[HSE] MgCdGe2P4 (space group I-4, tetragonal), (101) surface, terminated by a half-occupied layer of P, with Mg beneath, from the bulk band edges: conduction band minimum below the vacuum level = 2.99 eV
[r²SCAN with HSE06 band edges] Ba4MgSi2N6 (space group Fddd, orthorhombic), point defect Al_Si (remark: further charges may be stable): number of unpaired electrons in the 0 charge state = 1, number of unpaired electrons in the -1 charge state = 0.00
[r²SCAN] SmScHgTl (space group F-43m, cubic): M_tot (excl. 4f) = 0.90 μB per formula unit, magnetic polarization J with 4f moments omitted = 0.11 T, percent spin polarization at the Fermi level excluding 4f moments = 2
[HSE] CuPt-ordered InGaP2 (space group R3m), P on In's site (remark: further charges may be stable): transition level ε(2+/+) measured from the VBM = 0.72 eV, transition level ε(2+/+) measured down from the CBM = 0.77 eV, transition level ε(+/0) measured from the VBM = 0.96 eV, transition level ε(+/0) measured down from the CBM = 0.52 eV